Simulation summary

hexagonal Co (P6₃/mmc), Heᵢ migration, ferromagnetic, in the fastest direction, along [001]
functional: RPBE + harmonic transition-state theory
remark: not checked against measurements; rough, as the barrier is comparable to kT; most of the impurity would be trapped at vacancies, so a measured diffusivity would be lower
log10 diffusivity (m²/s, T = 100 °C): -7.4
log10 diffusivity (m²/s, T = 400 °C): -7.3
log10 diffusivity (m²/s, T = 800 °C): -7.2
effective activation energy of diffusivity, −k_B d(ln D)/d(1/T), at 400 °C: 0.02 eV
log₁₀[D₀/(m² s⁻¹)] at 400 °C: -7.1

TiAlN2 (I41/amd), He migration by the interstitial mechanism, in the slowest direction, within the (001) plane
functional: PBEsol + harmonic transition-state theory on rescaled r²SCAN geometries and vibrations
remark: not checked against measurements; most of the impurity would be trapped at vacancies, so a measured diffusivity would be lower
log10 diffusivity (m²/s, T = 100 °C): -12.6
log10 diffusivity (m²/s, T = 400 °C): -9.8
log10 diffusivity (m²/s, T = 800 °C): -8.7
effective activation energy of diffusivity, −k_B d(ln D)/d(1/T), at 400 °C: 0.43 eV
log₁₀[D₀/(m² s⁻¹)] at 400 °C: -6.6

cubic TiC (Fm3̄m), Arᵢ migration, at the energy minimum Ar displaces one C atom and sits on its lattice site
functional: r²SCAN + harmonic transition-state theory
remark: not checked against measurements; the lowest interstitial has a host atom off its site, which may take a high barrier to reach; the small cell strains the saddle, raising its energy; a lower path may have been missed; most of the impurity would be trapped at vacancies, so a measured diffusivity would be lower
log10 diffusivity (m²/s, T = 100 °C): -80.7
log10 diffusivity (m²/s, T = 400 °C): -47.6
log10 diffusivity (m²/s, T = 800 °C): -32.3
effective activation energy of diffusivity, −k_B d(ln D)/d(1/T), at 400 °C: 5.49 eV
log₁₀[D₀/(m² s⁻¹)] at 400 °C: -6.5

one oxygen atom introduced into the amorphous MoN structure, ensemble average over cells, tunneling effects ignored
functional: r²SCAN + harmonic transition-state theory
remark: not checked against measurements; a most stable site has a host atom moved to another place, and a lower one may have been missed; an unconverged hop may be higher; mostly host atoms move at a saddle, so the prefactor is poor; leaves out a cell with no converged saddle; for H in metallic glasses such barriers are mostly above the measured ones; a learned potential made the glass; may be off by several orders of magnitude
log₁₀[D(25 °C)/(m²/s)]: -50.5
log₁₀[D(100 °C)/(m²/s)]: -41.7
log₁₀[D(400 °C)/(m²/s)]: -26.0

hexagonal VSi₂ (P6₂22), Oᵢ migration, slowest direction, parallel to [001]
functional: PBEsol + harmonic transition-state theory on rescaled r²SCAN geometries and vibrations
remark: not checked against measurements; a lower path may have been missed
log10 diffusivity (m²/s, T = 100 °C): -15.9
log10 diffusivity (m²/s, T = 400 °C): -11.7
log10 diffusivity (m²/s, T = 800 °C): -9.8
effective activation energy of diffusivity, −k_B d(ln D)/d(1/T), at 400 °C: 0.70 eV
log₁₀[D₀/(m² s⁻¹)] at 400 °C: -6.5

trigonal V₂N (P3̄1m), Bᵢ migration, along the fastest diffusion direction, in the (001) plane
functional: RPBE + harmonic transition-state theory on rescaled r²SCAN geometries and vibrations
remark: not checked against measurements; the lowest interstitial has a host atom off its site, which may take a high barrier to reach; in the undisturbed crystal it would dissolve less, bind to vacancies more strongly and perhaps move faster; one saddle of the network is mostly a move of host atoms, with an assumed prefactor
log10 diffusivity (m²/s, T = 100 °C): -37.5
log10 diffusivity (m²/s, T = 400 °C): -23.6
log10 diffusivity (m²/s, T = 800 °C): -17.2
effective activation energy of diffusivity, −k_B d(ln D)/d(1/T), at 400 °C: 2.31 eV
log₁₀[D₀/(m² s⁻¹)] at 400 °C: -6.3

Ti5Si3 (P63/mcm), H migration by the interstitial mechanism, no tunneling, in the fastest direction, along [001]
functional: PBEsol + harmonic transition-state theory on rescaled r²SCAN geometries and vibrations
remark: not checked against measurements
log10 diffusivity (m²/s, T = 100 °C): -12.4
log10 diffusivity (m²/s, T = 400 °C): -9.6
log10 diffusivity (m²/s, T = 800 °C): -8.4
effective activation energy of diffusivity, −k_B d(ln D)/d(1/T), at 400 °C: 0.44 eV
log₁₀[D₀/(m² s⁻¹)] at 400 °C: -6.3

tetragonal RuO₂ (P4₂/mnm), Clᵢ migration, Cl on the O site with that atom kicked out in the ground state, along the fastest diffusion direction, [001]
functional: r²SCAN + harmonic transition-state theory
remark: not checked against measurements; run without spin, though r2SCAN would give the crystal moments; one saddle of the network is mostly a move of host atoms, with an assumed prefactor; an unconverged hop may be higher; most of the impurity would be trapped at vacancies, so a measured diffusivity would be lower; reaching this path from the most stable site may cost more
log10 diffusivity (m²/s, T = 100 °C): -20.3
log10 diffusivity (m²/s, T = 400 °C): -14.4
log10 diffusivity (m²/s, T = 800 °C): -11.6
effective activation energy of diffusivity, −k_B d(ln D)/d(1/T), at 400 °C: 0.99 eV
log₁₀[D₀/(m² s⁻¹)] at 400 °C: -7.0